Computed values

[rVV10] CdPbSe2 (P4mm), at 2 GPa: calculated bandgap = 0.00 eV
[PET-OMAD-S (machine-learned potential)] Hf2TiN3 (C2/m), -1% uniaxial strain along [001]: volume = 10.7 Å³/atom
[BLYP] calcite-type FeBO3 (R-3c): total magnetic moment per atom = 0.00 μB/atom
[SevenNet-l3i5 (machine-learned potential)] ZrMoNi6 (Pmm2): volume = 12.5 Å³/atom